Calculated properties

compound  space group  system  theory  remark  ε(2-/4-) − Ev [eV]
monoclinic HfO2  P21/c  Sn on Hf's site next to a vacancy of Hf  r²SCAN  the host may rearrange around Sn_Hf–v_Hf(-2); Sn_Hf–v_Hf(-4) may not be converged; Sn_Hf–v_Hf can rearrange into a lower defect  1.31